Simulation summary

We ran vdW-DF-cx on the (111) surface of L12 Pt3Fe in Pm-3m (8.9 Å film) (remark: not the ground state; doubtful) and found that its density of states within about 0.2 eV of the Fermi level is 1.028 states/eV per atom.
When the (111) surface of Ru3Sb in Pm-3m (9.0 Å film) is calculated with DFT-r2SCAN, the density of states within about 0.2 eV of the Fermi level is 1.532 states/eV per atom.
We ran DFT-PBEsol on the (110) tetragonal TaWMo surface in I4mm, no. 107 (4.5 Å thick layer) and found that its density of states within about 0.2 eV of the Fermi level is 1.314 states/eV per atom.
When the (010) orthorhombic Ru2Pt surface in Immm, no. 71 (3.8 Å thick layer) is calculated with BLYP, the density of states within about 0.2 eV of the Fermi level is 1.818 states/eV per atom.
When the (11-20) rhombohedral In2NSb surface in R3m, no. 160 (5.8 Å thick layer) is calculated with DFT-PBEsol, the density of states within about 0.2 eV of the Fermi level is 0.222 states/eV per atom.
We ran DFT (LDA) on monoclinic LuTaS2Se2 in Pm, no. 6 and found that its density of states within about 0.2 eV of the Fermi level is 0.143 states/eV per atom.
When the (001) surface of MoFe2B4 in Immm (6.3 Å film) is calculated with DFT-r2SCAN, the density of states within about 0.2 eV of the Fermi level is 0.329 states/eV per atom, the spin polarisation near the Fermi level is -28.28 % and the largest spin moment on one atom is 2.140 μB.
When the (010) surface of NbMo in Cmmm (9.2 Å film) is calculated with DFT-PBE, the density of states within about 0.2 eV of the Fermi level is 0.911 states/eV per atom.
We ran revPBE on the (010) orthorhombic Pd2Zn surface in Pnma, no. 62 (8.4 Å thick layer) (remark: doubtful) and found that its density of states within about 0.2 eV of the Fermi level is 0.324 states/eV per atom.
We ran DFT-PBE on the (010) monoclinic TiPdSi2 surface in P21/m, no. 11 (7.1 Å thick layer) and found that its density of states within about 0.2 eV of the Fermi level is 0.627 states/eV per atom.
We ran DFT (LDA) on the (010) orthorhombic Hf3CoPd2Ge3 surface in Amm2, no. 38 (5.9 Å thick layer) and found that its density of states within about 0.2 eV of the Fermi level is 0.755 states/eV per atom.
When the (010) orthorhombic MgAgN surface in Pnma, no. 62 (7.1 Å thick layer) is calculated with vdW-DF-C09 (remark: doubtful), the density of states within about 0.2 eV of the Fermi level is 0.180 states/eV per atom.
When a (11-20)-oriented slab of CoAg (roughly 8 angstroms thick) is calculated with DFT-PBEsol, the density of states within about 0.2 eV of the Fermi level is 1.063 states/eV per atom, the spin polarisation near the Fermi level is -67.48 % and the largest spin moment on one atom is 1.777 μB.
We ran PBE+D3(BJ) on monoclinic HfVSe4 in P2/m, no. 10 and found that its density of states within about 0.2 eV of the Fermi level is 0.452 states/eV per atom, its spin polarisation near the Fermi level is 71.46 % and its largest spin moment on one atom is 1.200 μB.
We ran vdW-DF-cx on a nanosheet of monoclinic ordered Zr0.5Ti0.5Te2 in P2/m, no. 10 (2L) (remark: doubtful: the k-mesh, or the interpolation on it, may be too coarse) and found that its density of states within about 0.2 eV of the Fermi level is 0.323 states/eV per atom.
We ran RPBE on a (110)-oriented slab of LiRuGa2 (roughly 11 angstroms thick) and found that its density of states within about 0.2 eV of the Fermi level is 0.481 states/eV per atom.